Computed values

Within r2SCAN + spin-orbit coupling, electrons in zircon-type YAsO4 (I41/amd) is found to have a Seebeck coefficient (1e+18 cm⁻³ doping, 900 K) of -547 uV/K, a Seebeck coefficient (1e+19 cm⁻³ doping, 900 K) of -350 uV/K and a Seebeck coefficient (1e+20 cm⁻³ doping, 900 K) of -168 uV/K.
Ba3(BO3)2 (R-3c) was studied in r2SCAN meta-GGA, where its formation energy from the elements equals -3.0 eV atom⁻¹.
AgGaSiSe4 (I-4) (at 300 K) was studied in r2SCAN+rVV10, where its κph ∥ a equals 2.0 W m-1 K-1, its LTC along the b-axis equals 2.0 W m-1 K-1 and its κph ∥ c equals 2.2 W m-1 K-1.
Ge3F8 (#14) was studied in r2SCAN and r2SCAN+rVV10, where its wavenumber of the highest-lying longitudinal polar phonon equals 680 cm^-1.
Within r2SCAN meta-GGA, TiHfBa2O6 (#99) (evaluated at temperature T = 600 K) is found to have a phonon thermal conductivity of 3.4 W m-1 K-1, a lattice thermal conductivity κl in the absence of isotopic disorder of 3.4 W m-1 K-1, a lattice thermal conductivity κL for 100 nm grains of 2.9 W m-1 K-1, a lattice heat diffusivity of 1.2 mm²/s, a constant-volume heat capacity of 2.84 MJ/(m³ K) and a mode-heat-capacity-weighted average anharmonic linewidth as a percentage of frequency of 4.5.
Mo2O3 (R-3c) was studied in r2SCAN+U, where its dω/dP of the highest-frequency phonon equals 5.7 cm-1/GPa, its −∂ln ν/∂ln V for the topmost phonon mode equals 1.70, its lowest mode gamma of vibrations at 50 cm-1 or higher equals -1.15 and its modulus of volume elasticity equals 195 GPa.
KNd2CuS4 (Cmcm) was studied in r2SCAN meta-GGA (remark: without LO-TO splitting), where its top zone-centre optical mode equals 321 cm^-1.
Within r2SCAN+rVV10 and r2SCAN, Cd4Te3Se (R3m) is found to have a wavenumber ν̃ of the most intense IR line of 145 cm^-1, a highest infrared intensity among the vibrational modes of 681 km/mol, a sum of infrared (IR) band intensities of 1060 km/mol and a wavenumber of the highest-lying longitudinal polar phonon of 192 cm^-1.